Compound	Symmetry	System	Functional	Remark	Result
Sr3P2	P-3m1	-	PET-OMAD-S (machine-learned potential)	without LO-TO splitting	top zone-centre optical mode 227 cm^-1
Pt<sub>8</sub>W	I4/mmm	-	PET-OMat-S (machine-learned potential)	-	shear modulus (VRH average) 78.19 GPa; isotropic Young's modulus in the Voigt–Reuss–Hill (VRH) scheme 212.6 GPa; elastic stiffness c11 361.6 GPa; elastic stiffness c12 174.2 GPa; elastic stiffness c13 219.0 GPa; elastic stiffness c33 325.5 GPa
Ga<sub>5</sub>In<sub>3</sub>Se<sub>5</sub>S<sub>3</sub>	P3m1	3 GPa	r2SCAN+D3(BJ)	-	wavenumber of the lowest-lying optical phonon at the Brillouin zone centre (negative if imaginary) 19.07 cm^-1
SrLi<sub>2</sub>O<sub>2</sub>	P-3m1	-	DFT-HSE06	-	calculated band gap 5.82 eV